Simulation summary

r²SCAN predicts that ScPtZn (Pnma) has an E_f of -1.0 eV per atom.
Our DFT code (PBEsol) predicts that MgO: MgO with 2 B and 1 H added, and 2 Mg removed, in charge state +1, structure 68efa6 has an E_rel (start = 0) of 0.56 eV.
HSE06+D3 gives ScGaCO (No. 160) a mean atomic volume of 12 Å^3/atom.
r²SCAN predicts that Mo₅SiSb₂ (No. 140) has a net spin moment of 0.0 μB per atom.
r²SCAN gives Sm₂PtGe₃ (No. 25) (remark: 4f moments left out) a net spin moment of 0.0 μB per atom.
r²SCAN gives a (111)-oriented half-Heusler MgPtSb surface (No. 216) a specific surface energy of 0.9 J/m2.
GGA-PBE predicts that a (0001)-oriented BaAuSi surface (No. 187) has a specific surface energy of 0.8 J/m2.
VASP (PBE) and PyCCE gives the negatively charged NV defect in cubic SiC with germanium in the cap position, a strain of (+1%, +1%, 0%) and isotopic abundances of 0.7% carbon-13 and 4.7% silicon-29 a nuclear memories per centre of 0.501, a Ramsey coherence time T_2* of 2.51 µs and a T_2,echo of 1.48 ms.